Compound & Symmetry & Case & Functional & Remark & net spin moment [μ_B/atom] & measured \\
\hline
Cr2Co3Sn2 & R3m & - & DFT (PBEsol) & - & 0.7 & - \\
tetragonal Ge1 Mn2 V1 & #123 & -2.4% biaxial strain in the (100) plane & LDA+SOC & - & 0.2 & - \\
tetragonal Ag1 Al5 Co4 & #123 & - & PBEsol+SOC & - & 0.0 & - \\
CaNiO2 & Pmmn & at 2 GPa & HSE06 hybrid DFT & - & 0.5 & - \\
rhombohedral Ba6 Ni5 O15 & #155 & at 6 GPa & HSE06 hybrid DFT & - & 0.1 & - \\
hexagonal Cu2 Ho1 Ir3 & #191 & on the lattice of HoCo3Cu2 & r2SCAN meta-GGA & - & 0.7 & - \\
trigonal S5 Te3 V3 Zr1 & #156 & - & rev-vdW-DF2 & doubtful & 0.0 & - \\
hexagonal Mn3 Si1 & #194 & spins up-up-down & DFT-LDA & - & 0.3 & - \\
trigonal Cu1 Li14 Mn1 O9 & #143 & +3% biaxial strain in the (0001) plane, other dimensions held & DFT (PBEsol) & - & 0.2 & - \\
Cr2NiPt5 & I4/mmm & - & r²SCAN+rVV10 & - & 0.9 & - \\
rhombohedral Co4 Ni1 Pd3 & #166 & - & DFT (PBEsol) & - & 1.1 & - \\
CsCl-type RhFe & - & - & DFT (PBEsol) & - & 2.1 & saturation moment per atom = 1.85 μB (CsCl-type, polycrystal, 52.0 at.% Rh; high-temperature ferromagnetic phase, extrapolated to 0 K, magnetization) \\
tetragonal Cr1 F2 Sn2 Te2 & #115 & +3% biaxial strain in the (001) plane & HSE06 hybrid DFT & not the ground state & 0.0 & - \\
monoclinic Cr1 N6 Nb5 & #12 & - & DFT (PBEsol) & not the ground state & 0.2 & - \\
rhombohedral H1 I2 Nd1 & #160 & on the lattice of LaHI2 & r²SCAN+D3(BJ) & - & 0.8 & - \\
CsCl-type TiAu & - & at 5 GPa & HSEsol & - & 0.7 & - \\